We ran r2SCAN on IrTi2V (P42/mmc) and found that its unscreened Drude ħω_p is 3.78 eV, its lowest of the three principal unscreened plasma energies is 3.20 eV, its lowest plasmon energy ħω_pl is 10.78 eV, its plasmonic FOM (−Re ε/Im ε) at 633 nm is 0.22, its solar absorptance of an opaque sample is 36 % and its visible light transmittance of a 10 nm film is 16 %.
When Mo2Pd3Pt4 (C2/m) is calculated with r2SCAN, the unscreened Drude ħω_p is 3.52 eV, the lowest of the three principal unscreened plasma energies is 2.84 eV, the solar absorptance of an opaque sample is 33 %, the visible light transmittance of a 10 nm film is 6 %, the width of the energy range where the principal components of Re ε differ in sign is 0.00 eV and the average interband ε₂ between 800 and 2500 nm is 60.
When Ba3Ni2P4 (C2/m) is calculated with r2SCAN, the unscreened Drude ħω_p is 3.22 eV, the lowest of the three principal unscreened plasma energies is 1.26 eV, the lowest plasmon energy ħω_pl is 11.97 eV, the solar absorptance of an opaque sample is 59 %, the visible light transmittance of a 10 nm film is 49 % and the width of the energy range where the principal components of Re ε differ in sign is 0.00 eV.
When Zr2Cu2GeSiAs2 (P-4m2) is calculated with r2SCAN, the unscreened Drude ħω_p is 3.20 eV, the lowest of the three principal unscreened plasma energies is 1.93 eV, the lowest plasmon energy ħω_pl is 18.10 eV, the solar absorptance of an opaque sample is 49 %, the visible light transmittance of a 10 nm film is 23 % and the width of the energy range where the principal components of Re ε differ in sign is 0.00 eV.
When PdTi4S8 (C2/m) is calculated with r2SCAN, the unscreened Drude ħω_p is 1.70 eV, the lowest of the three principal unscreened plasma energies is 1.30 eV, the lowest plasmon energy ħω_pl is 21.04 eV, the solar absorptance of an opaque sample is 59 %, the visible light transmittance of a 10 nm film is 42 % and the width of the energy range where the principal components of Re ε differ in sign is 0.00 eV.
When BaIrSb (P213) is calculated with r²SCAN+rVV10, the unscreened Drude ħω_p is 2.39 eV, the lowest plasmon energy ħω_pl is 11.56 eV, the solar absorptance of an opaque sample is 52 %, the visible light transmittance of a 10 nm film is 24 % and the average interband ε₂ between 800 and 2500 nm is 20.
When Ir2NiSc4 (R-3m) is calculated with r2SCAN, the unscreened Drude ħω_p is 4.11 eV, the lowest plasmon energy ħω_pl is 11.83 eV, the plasmonic FOM (−Re ε/Im ε) at 633 nm is 0.24, the solar absorptance of an opaque sample is 47 %, the visible light transmittance of a 10 nm film is 35 % and the width of the energy range where the principal components of Re ε differ in sign is 0.00 eV.
When BS3Y4 (Cmmm) is calculated with r2SCAN, the unscreened Drude ħω_p is 3.63 eV, the lowest of the three principal unscreened plasma energies is 3.55 eV, the lowest plasmon energy ħω_pl is 17.24 eV, the solar absorptance of an opaque sample is 61 %, the visible light transmittance of a 10 nm film is 59 % and the width of the energy range where the principal components of Re ε differ in sign is 0.00 eV.